Calculated properties

compound, case, functional, remark, defect charge stable across the Ge bandgap [e]
"dangling bond on a Ge atom back-bonded to three Ge atoms, with Cl added, near the interface between GeO2 and Ge(001)", "located in Ge, interface 2 at a distance of 1.4 Å", r2SCAN, one site in one model; shallow levels aren't counted; a lower structure may be missing, 0.00